{"compound": "bare W(110)", "system": "reaction Hf(NMe2)4 → Hf(NMe2)3* + NMe2* (Hf(NMe2)4 = tetrakis(dimethylamido)hafnium) at a full inhibitor layer of 1-hexyne (bound by BuCCH → C6H9* + ½ H2; 5.4 per nm²), less one molecule per cell,, 1.48 nm² cell, gas at 10 Pa", "method": "transition-state theory on rev-vdW-DF2//r2SCAN+rVV10", "remark": "not checked against measurements; from a constrained structure, not a true saddle; the final products' energy is unknown; with estimated vibrations", "log10 of the net rate per site in s⁻¹ at 150 °C, ignoring competing reactions": -58.1, "log10 of the net rate per site in s⁻¹ at 250 °C, ignoring competing reactions": -48.3, "log10 of the net rate per site in s⁻¹ at 350 °C, ignoring competing reactions": -41.7}
{"compound": "anatase (TiO₂)", "system": "fluorine replacing oxygen (FO), charge +1, atom: O with 3 Ti at 1.82 to 2.03 Å, 3.8 Å from the defect", "method": "PBEsol ΔSCF on r2SCAN geometries", "remark": "such values missed their lab check", "ΔBE(O 1s) vs. defect-free bulk [eV]": 0.37}
{"compound": "atomic S adsorbed on hydroxylated monoclinic HfO2(-111), with 2.3 terminal OH and 2.3 bridging OH per nm²", "system": "coverage of 0.76 nm⁻²", "method": "r2SCAN+rVV10", "remark": "a bond of the surface opens", "energy cost of deforming the surface to its adsorbed geometry [eV]": 1.10, "interaction energy between the distorted adsorbate and distorted surface [eV]": -3.36, "ΔEc,nl on adsorption (nonlocal dispersion term) [eV]": -0.18, "change in zero-point energy upon adsorption [eV]": 0.05, "maximum adsorbate vibrational wavenumber (harmonic approximation) [1/cm]": 749}
{"compound": "O interstitial in amorphous In-Ga-Zn-O (In:Ga:Zn = 5:1:3)", "system": "settles as a peroxide anion when the defect charge is 0, O coordination 1.87 Å (Ga) and 2.20 Å (In), partner O coordination 1.98 and 2.07 Å (both Zn)", "method": "HSE06 (relaxed in HSE06)", "remark": "a learned potential made the glass; not checked against measurements, and a related check on crystals missed; the RPA puts such levels lower in energy; one site in one model", "(2-/0) thermodynamic transition level below the conduction band edge [eV]": 0.54}
{"compound": "C on O's site near the interface of amorphous SiO2 on amorphous InGaZnO4 (model 2)", "system": "4.0 Å into the amorphous InGaZnO4 from interface 1", "method": "DFT-r2SCAN", "remark": "one site in one model; one charge is only metastable; the glass itself may hold the carrier; the same calculation in HSE06 missed its lab check", "thermodynamic transition level ε(-1/-2) relative to the valence band maximum of amorphous InGaZnO₄ [eV]": 1.72}
{"compound": "Al(Me-amd)Cl adsorbed on Al/Rh-terminated RhAl(110)", "system": "Me-amd: N,N'-dimethylacetamidinate", "method": "rev-vdW-DF2", "shortest Al–Rh bond length between adsorbate and surface [Å]": 2.40, "shortest Al_ads–Al_surf distance [Å]": 2.94, "shortest N–Al bond length between adsorbate and surface [Å]": 2.21, "longest Al-N bond length in the adsorbate [Å]": 2.00, "longest C-N bond length in the adsorbate [Å]": 1.47, "Al–C bond length in the adsorbate [Å]": 2.43}
{"compound": "stepped Si(001)-(2×1) with rebonded SB steps, H-terminated except at the reaction site", "system": "reaction NH3(g) → NH2* + H* (dissociative adsorption) at two neighbouring rebonded atoms at a step's foot (bare Si and bare Si), 4.73 nm² surface cell", "method": "r2SCAN+rVV10", "remark": "this method missed its lab check on barriers", "activation energy from the adsorbed state [eV]": 0.35, "ETS − E(separated reactants) [eV]": -0.97, "reverse activation barrier Ea(rev) [eV]": 1.59}
{"compound": "C₂H₆ on the Si-terminated IrSi(011) surface (axes b < a < c)", "method": "detailed balance with unit sticking on r2SCAN+rVV10//rev-vdW-DF2", "remark": "the same calculation in rev-vdW-DF2 missed its lab check on binding energies", "common logarithm of the desorption rate coefficient k_des in s⁻¹ at 200 °C": 11.1, "common logarithm of the desorption rate coefficient k_des in s⁻¹ at 300 °C": 11.5, "common logarithm of the desorption rate coefficient k_des in s⁻¹ at 400 °C": 11.7}
{"compound": "cubic Y₂O₃", "space_group": "Ia3̄", "system": "phosphorus replacing yttrium (PY), 24d site, 6-fold O coordination, mean distance 2.28 Å", "method": "DFT-HSE06", "remark": "a further charge may be stable", "highest stable charge state [e]": 2, "minimum stable charge q_min [e]": 0.00}
{"compound": "wurtzite AlN with Ca on 25% of the cation sites and Si on 25% of the cation sites", "system": "stress-free, one quasi-random Al24Ca12Si12N48 cell, single domain", "method": "DFT (LDA)", "remark": "the same calculation in r2SCAN+rVV10 missed its lab check", "piezoelectric strain constant d31 [pm/V]": -3.9, "piezoelectric strain constant d15 [pm/V]": -2.6}
{"compound": "pristine Cu(111)", "system": "Cl atom (bonded to 3 Cu of the surface) of reacted SiMeCl3 (split into CH3Cl2Si (on Cu) and Cl (on Cu)), surface coverage 1.14 nm⁻²", "method": "RPBE ΔSCF on r2SCAN+rVV10 geometries", "remark": "its lab check passed, but had no case like this; other products may be lower", "binding energy of the Cl 2p3/2 photoemission line (zero at the Fermi level, calibrated using one measured line) [eV]": 198.35}
{"compound": "amorphous Al₂O₃ with 7.2 OH/nm²", "system": "reaction O-H* + MoCl5 → O-MoCl4* + HCl at a full inhibitor layer of ethanethiol (bound by EtSH + OH* → C2H5S* + H2O; 4.5 per nm²), 1.11 nm² supercell", "method": "HSE06-D3(BJ)//r2SCAN+rVV10", "remark": "not checked against measurements; an unconfirmed saddle; one patch of a glass that a learned potential made; the slab has a lower form", "energy of the transition state with respect to the separated reactants [eV]": 0.85, "activation barrier from the adsorbed state [eV]": 2.16, "transition-state destabilization by the inhibitor (positive if raised), inhibited minus uninhibited surface at their respective best sites [eV]": 2.30}